Calculated properties

## low-density a-InGaZnO4 (ρ = 5.53 g/cm³), O atom (bonded to 1 In, 1 Ga and 1 Zn; 3.35 Å from the defect) at an O vacancy holding one H (charge +1; as H on metal; the missing O was bonded to 2 In, 1 Ga and 1 Zn; nearest metals Ga at 1.8 Å, In at 2.2 Å, In at 2.6 Å, Zn at 3.6 Å and Zn at 3.7 Å)
r2SCAN results
remark: such values missed their lab check; a learned potential made the glass; includes a lasting rearrangement of the glass
quadrupole coupling C_Q of ¹⁷O: -4.77 MHz
field-gradient asymmetry η: 0.72